Calculated properties

crystal; symmetry; functional; Fermi-level DOS projected onto Y 4d orbitals (per eV per Y atom); Fermi-level DOS projected onto Pt 5d orbitals (per eV per Pt atom); Fermi-level DOS projected onto Sn 5s orbitals (per eV per Sn atom); Fermi-level DOS projected onto Sn 5p orbitals (per eV per Sn atom)
Y2PtSn; No. 11; r²SCAN; 0.27; 0.076; 0.009; 0.24